Simulation summary

gas-phase reaction AsH2(NMe2) → AsH + HNMe2 / transition-state theory on CCSD(T)//PBE0-D3(BJ) (remark: not checked against measurements; the products need a change of spin) / lg(k∞/s⁻¹) at T = 200 °C -6.1 / lg(k∞/s⁻¹) at T = 300 °C -2.7 / lg(k∞/s⁻¹) at T = 400 °C -0.3
SnF4(001), reaction Sn* + 4 F* → Sn vacancy + SnF4(g) at a top Sn atom (originally bonded to 6 F), 1.65 nm² cell / HSE06-D3(BJ)//r2SCAN+rVV10 (remark: not checked against measurements) / energy change on desorption of the etch product 4.04 eV
Al/Sc-terminated Al3Sc(111) with one outermost Al atom replaced by Mo / RPBE on rescaled rev-vdW-DF2 geometries (remark: the same calculation in rev-vdW-DF2 missed its lab check on pure metals) / E_sub (Mo replacing Al, solid Mo and Al as references) 1.60 eV / energy of segregation from the corresponding site 4.9 Å deep to this site (negative if favorable) 0.62 eV
an N dangling bond (backed by two Si and one Ga) near the interface of Si3N4 on the polar faces of GaN, 1.3 Å into the amorphous Si3N4 from interface 1, the Ga face, (0001), of GaN against Si3N4, total charge 0, reaction: N• + H2 → N-H + H / hybrid DFT (HSE06) (remark: one path at one site in one model; the H2 is bound to the site; the released atom ends up bonded, not free; a doubtful saddle; no saddle lies above both ends; not checked against measurements) / energy of the transition state relative to the final state 0.56 eV
the first intermediate in the aqueous cleavage of the Hf-N bond of Hf(NH2)3-NHHf(NH2)3 (a cluster model of a nitrogen-rich nitride of Hf) by HF2⁻, 3 further explicit waters, etchant at 1 mol/L, a path on which the metal first binds the new group; at this point: with the bond whole and a new group other than water on the metal / B3LYP-D4/C-PCM / internuclear distance of the scissile Hf–N bond to the leaving group 2.317 Å
amorphous InGaZnO_x (In/Ga/Zn molar ratio 2/1/1), In atom (bonded to 5 O; to 6 O without the defect; 2.13 Å from the defect) at an O vacancy (charge 0; the missing O was bonded to 1 In and 2 Ga; nearest metals Ga at 1.6 Å, Ga at 1.6 Å, In at 2.1 Å, Zn at 3.2 Å and In at 3.2 Å) / DFT (r2SCAN) (remark: not checked against measurements; a learned potential made the glass; with the core hole its sign may differ) / initial-state In 1s core-level shift (CLS) from the mean In binding energy in the defect-free film 0.56 eV / defect-induced initial-state shift in the In 1s binding energy of the same atom 0.51 eV
near-interface regular oxygen atom, a-Al2O3 on a-InGaZnO4, 1.5 Å into the amorphous InGaZnO4 from interface 1, total charge +1, reaction: O-H → H on another O, sought towards the channel's middle / HISS + transition-state theory with a kT/h prefactor (remark: one path at one site in one model; not checked against measurements) / log10 of the forward rate constant (s⁻¹) from the ZPE-corrected barrier at 125 °C 6.7 / log10 of the forward rate constant (s⁻¹) from the ZPE-corrected barrier at 400 °C 9.5
gas-phase dissociation GaCl(OiPr) → Ga(OiPr) + Cl / r2SCAN-D4//ωB97X-D3(BJ) (remark: not checked against measurements) / ΔE_diss(0 K) 2.39 eV
InGaZnO4 with an amorphous structure, Ga atom (bonded to 4 O; 2.67 Å from the defect) at an O vacancy holding two H (charge +2; as one H on metal and a hydroxyl; the missing O was bonded to 3 In and 1 Zn; nearest metals In at 2.0 Å, In at 2.3 Å, In at 2.4 Å, Zn at 2.4 Å and Zn at 3.0 Å) / HSE06 on r2SCAN geometries (remark: such values missed their lab check; a learned potential made the glass) / ⁷¹Ga quadrupole coupling C_Q (eQV_zz/h) 19.2 MHz
bare amorphous HfO2, recoil ejection of O from the surface, 10.46 eV primary knock-on atom O in the topmost position, 2 O–Hf bonds to the slab, directed along the normal toward vacuum, 1.19 nm² cell, 0 K, one simulation / r2SCAN molecular dynamics (remark: a learned potential made the glass) / surface-normal KE of O (t = 63.8 fs) 0.89 eV
α-cristobalite SiO2(101) with 4.9 single silanols per nm², reaction Sn-O-H* + HfCl4 → Sn-O-HfCl3* + HCl (next cycle's ligand exchange; following O-H* + SnCl4 → O-SnCl3* + HCl and then O-SnCl3* + H2O → O-SnCl2(OH)* + HCl and then O-SnCl2(OH)* + H2O → O-SnCl(OH)2* + HCl and then O-SnCl(OH)2* + H2O → O-Sn(OH)3* + HCl; the grafted Sn is bonded to one O and one OH of the surface), 1.63 nm² cell / rev-vdW-DF2//r2SCAN+rVV10 (remark: not checked against measurements) / adsorption energy of the reactant before it reacts (negative values mean binding) -1.55 eV / net reaction energy including product desorption, from separated reactants to separated products -0.21 eV / energy of reaction from isolated reactants to isolated products, at the best site identified -0.47 eV / ΔE_rxn from the separated reactants to the adsorbed products, prior to desorption -0.56 eV / energy required to desorb the gaseous product 0.35 eV
dissociative ionization of gaseous WCl5(OH2) into WCl4(OH2) + Cl⁺ + 2 e⁻ by electron impact / ωB97M-V//ωB97X-D3(BJ) (remark: not checked against measurements) / 0 K thermochemical limit for the reaction 15.53 eV